DFT results

Crystal	Space group	System	Functional	Remark	Bulk modulus [GPa]	measured
Cl6 Hg1 Rb1 Tl1	P312	using the CsHgTlCl₆ cell parameters	PET-OMAD-S (machine-learned potential)	-	11	-
Ru4 Sn1 Zn3	I4/mmm	-	DFT-HSE06	-	203	-
Co2 Fe3 Ir1 Rh2	Fmmm	-	MACE-MPA-0 (machine-learned potential)	-	185	-
InTe	Fm-3m	-	r2SCAN+rVV10	-	49	bulk modulus = 69.7 GPa (6-coordinate)
Co2 Pd3 Ru1	P3m1	-	PET-OMat-S (machine-learned potential)	-	191	-
Fe3 Hf1 Ta2	P4/mmm	-	DFT (LDA)	-	235	-
K2BaIrO4	I-4m2	-	MACE-MPA-0 (machine-learned potential)	-	51	-
Sr3Al2Cd4	C2/m	-	DFT-PBEsol	-	38	-
Co4 Pd4 Pt1 Ru4	I4/m	-	PET-OMat-S (machine-learned potential)	-	186	-
S3 Sb1 Sc4	Pmm2	-	MACE-MPA-0 (machine-learned potential)	-	74	-
MgY2HfO6	R-3	-	SevenNet-l3i5 (machine-learned potential)	-	100	-
potassium hexafluororuthenate(V)	R-3	-	PET-OMat-S (machine-learned potential)	-	15	-
P1 Pt1 Y1	P-6m2	-	DFT-PBEsol	-	139	-
Sn2BO3Br	P321	on the lattice of Pb2BO3Br	AM05	-	23	-
Zn2In2GaGe	P-1	P-1 order with 67% unlike pairs	PET-OMAD-S (machine-learned potential)	-	56	-
Au3 Bi3 Se1 Te5	Cm	-	PET-OMAD-S (machine-learned potential)	doubtful: the cells may differ in a second way, such as a distortion that only some of them made, so their differences needn't come from the stated change	34	-
C1 Cr2 Ge1 La1 Si1	P4mm	-	PET-OMat-S (machine-learned potential)	-	128	-
Hf1 Mn2 Mo1 O8	Cmmm	-	MACE-MPA-0 (machine-learned potential)	-	147	-
Cr8 Ta1	I4/mmm	-	PET-OMat-S (machine-learned potential)	-	212	-
Fe7 Ni1	Fm-3m	-	DFT-PBEsol	not the ground state; doubtful	226	-
Au1 S3 Sr1 Y1	Cmcm	-	MACE-MPA-0+D3(BJ) (machine-learned potential)	-	59	-
MnIr2Sn4	R-3m	-	MACE-MPA-0 (machine-learned potential)	not the ground state	99	-
Ag3InAl2Se6	I-42d	-	MACE-MPA-0 (machine-learned potential)	-	47	-
Ag1 Au8	I4/mmm	-	EAM (force field)	-	160	-
F6 Li1 Rb1 Zr1	P312	-	DFT-PBEsol	-	26	-
Rb1 Rh1 S2	R-3m	-	PET-OMat-S (machine-learned potential)	-	62	-
Au1 W2	C2/m	-	PET-OMat-S (machine-learned potential)	-	209	-
Cu8 Ti3	C2/m	-	EAM (force field)	-	87	-
Co3 Fe8 Mn1 Pd4	P4mm	-	PET-OMat-S (machine-learned potential)	-	169	-
Pd1 V4	Fmmm	-	DFT-PBEsol	-	205	-
ZnCdSe4	P21/c	-	SevenNet-l3i5 (machine-learned potential)	-	53	-
Nb2MnAu9	P4/mmm	-	PET-OMat-S (machine-learned potential)	-	135	-